Computed values

rev-vdW-DF2 gives Bi_5 cluster on β-Si3N4(10-10) with 4.5 NH2 and 4.5 NH groups per nm² (adsorbed without reacting with the surface) (remark: the same calculation in r2SCAN+rVV10 missed its lab check) a relative energy of the upright or heaped isomer with respect to the flat-lying isomer of -1.10 eV.
hybrid DFT (HSE06) gives a palladium-on-gallium substitution in wurtzite GaN (No. 186) (charge +1, spin 1, about C3v symmetry, nucleus: Pd with 4 N at 1.97 to 2.06 Å, part of the defect and with the most spin) (remark: transition-metal guests' couplings missed their lab check; the orbital term is left out, and may be large) a Pd-105 anisotropic hf coupling b (A_parallel = a_iso + 2b) of 21.0 MHz.
r²SCAN+rVV10 gives the etch step (*C)3CH + H2O(g) → (*C)2CH(OH) + *CH (H2O breaking the C-C back bond) on diamond(111), with one H on each top C atom (0.88 nm² cell) (remark: charges from the smooth valence density) a QTAIM charge of the reacting O atom in the transition state of -1.07 e and a QTAIM charge of the reacting H atom in the transition state of 0.02 e.
ωB97M-V/SMD//B3LYP-D4 predicts that the cleavage of the Al–P bond by HBr in water for the AlCl2(H2O)-PH2 cluster model of AlP (3 additional explicit water molecules, 1 M preassociated etchant, incoming ligand binds to the metal first) (remark: this method missed its lab check; includes the metal's uptake of water; the metal may hold too few waters) has an electronic energy ΔE of the prereaction complex referenced to the free reactants of -48.3 kJ mol⁻¹, a ΔE_elec(TS1), H transfer, referenced to separated reactants of -17.8 kJ mol⁻¹, an electronic energy of the first intermediate relative to the separated reactants (with the bond whole and no new group other than water on the metal) of -150.0 kJ/mol, a TS2 electronic energy referenced to the free reactants (Al-Br bond-forming step) of -109.6 kJ mol⁻¹, a ΔE_elec (separated reactants → Int2, bond intact, new metal-bound group other than H2O) of -122.8 kJ mol⁻¹ and an electronic energy of the aluminum–phosphorus bond cleavage transition state (TS3) referenced to the infinitely separated reactants of -117.1 kJ mol⁻¹.